{"formula": "low-cristobalite SiO2(101) (single-silanol coverage: 4.9 nm⁻²)", "case": "band of the bend of OH bonded to Mg and Si (the higher in wavenumber of 2 such; one mode per cell) at the reacting site after the step Mg-O-H* + HfCl4 → Mg-O-HfCl3* + HCl (earlier: MgCp2 binds at O-H and loses Cp as CpH, then H2O replaces the grafted group's Cp with OH, releasing CpH), lateral cell size 1.6 nm²", "xc": "DFT-PBEsol", "remark": "not checked against measurements; the product may have lower forms", "per-cell infrared absorption intensity for light polarized normal to the surface [km/mol]": 4.4}